Within r2SCAN+rVV10, an unsupported (100) nanosheet comprising 8 cationic layers of t-HfO<sub>2</sub> (P42/nmc) (indexed on a 3.6 × 3.6 × 5.2 Å cell, with 2 H2O taken up on each face per 37 Å² cell) (remark: not checked against measurements) is found to have an average bond length in cation layer 1 from the surface (averaged over both surfaces) of 2.105 angstrom, an average bond length in cation layer 2 from the surface (averaged over both surfaces) of 2.154 angstrom, an average bond length in cation layer 3 from the surface (averaged over both surfaces) of 2.137 angstrom and an average bond length in cation layer 4 from the surface (averaged over both surfaces) of 2.143 angstrom.

Within r2SCAN+rVV10, a free-standing (112) film of 8 cation layers cut from tetragonal (P42/nmc) ZrO2 (indexed on a 3.6 × 3.6 × 5.2 Å cell, with 1 × (3 O replaced by 2 N) on each face per 37 Å² cell) (remark: not checked against measurements; it may have no barrier to the lower form; only metastable) is found to have a layer-averaged bond length for cation layer 1 (layer 1 at the face with the higher vacuum level) of 2.074 angstrom, a layer-averaged bond length for cation layer 2 (layer 1 at the face with the higher vacuum level) of 2.163 angstrom, a layer-averaged bond length for cation layer 3 (layer 1 at the face with the higher vacuum level) of 2.185 angstrom, a layer-averaged bond length for cation layer 4 (layer 1 at the face with the higher vacuum level) of 2.131 angstrom, a layer-averaged bond length for cation layer 5 (layer 1 at the face with the higher vacuum level) of 2.160 angstrom and a layer-averaged bond length for cation layer 6 (layer 1 at the face with the higher vacuum level) of 2.145 angstrom.